Calculated properties

transition-state theory on optB88-vdW//r²SCAN+rVV10 gives (1-ethyl-1,4-cyclohexadiene)(ethylbenzene)ruthenium adsorbed on HfO2 (amorphous, bare surface) (1.19 nm² cell, gas at 10 Pa) (remark: not checked against measurements; one patch of a glass that a learned potential made) a common logarithm of the fraction of sites occupied by the intact molecule at equilibrium at 250 °C, disregarding reactions of 0.0.

transition-state theory on optB88-vdW//r²SCAN+rVV10 gives bis(ethylcyclopentadienyl)ruthenium adsorbed on a full inhibitor layer of 1-octanethiol (bound by OctSH → C8H17S* + ½ H2; 5.7 per nm²), less one molecule per cell, on clean Ru(0001) (1.57 nm² cell, gas at 10 Pa) (remark: not checked against measurements; the reference layer relaxed to a lower form; with estimated vibrations) a common logarithm of the fraction of sites occupied by the intact molecule at equilibrium at 250 °C, disregarding reactions of -8.1.

transition-state theory on rev-vdW-DF2//r²SCAN+rVV10 predicts that tricarbonyl(trimethylenemethane)ruthenium adsorbed on a full inhibitor layer of pinacolborane (bound by HBpin → HBpin*; 2.2 per nm²) on clean TiN(100) (1.78 nm² cell, gas at 10 Pa) (remark: not checked against measurements; with estimated vibrations) has a common logarithm of the fraction of sites occupied by the intact molecule at equilibrium at 250 °C, disregarding reactions of -11.3.

transition-state theory on rev-vdW-DF2//r²SCAN+rVV10 gives MoCl5 adsorbed on α-cristobalite SiO2(101) surface with 4.9 OCH3 groups per nm² (1.63 nm² cell, gas at 10 Pa) (remark: not checked against measurements) a common logarithm of the fraction of sites occupied by the intact molecule at equilibrium at 250 °C, disregarding reactions of -8.7.

transition-state theory on rev-vdW-DF2//r²SCAN+rVV10 predicts that isopropoxodimethylaluminium adsorbed on a full inhibitor layer of aniline (bound by aniline → C6H6N* + ½ H2; 2.7 per nm²) on clean W(110) (1.48 nm² cell, gas at 10 Pa) (remark: not checked against measurements; with estimated vibrations) has a common logarithm of the fraction of sites occupied by the intact molecule at equilibrium at 250 °C, disregarding reactions of -5.3.

transition-state theory on rev-vdW-DF2//r²SCAN+rVV10 predicts that (1-ethyl-1,4-cyclohexadiene)(ethylbenzene)ruthenium adsorbed on a full inhibitor layer of acetic acid (bound by AcOH → C2H3O2* + ½ H2; 6.7 per nm²) on clean Cu(111) (1.48 nm² cell, gas at 10 Pa) (remark: not checked against measurements; with estimated vibrations) has a common logarithm of the fraction of sites occupied by the intact molecule at equilibrium at 250 °C, disregarding reactions of -11.3.